KCu5S3 [Cmcm, No. 63], element: Cu, temperature: 600, vacancies: 0 by PET-MAD corrected by r2SCAN, by classical dynamics => base-10 logarithm of the copper ion conductivity (or its upper limit) in the pristine crystal at 600 K from molecular dynamics using a DFT-corrected interatomic potential 0.18 S/cm, activation energy for Cu diffusion in the perfect crystal from MD with a DFT-corrected potential 0.18 eV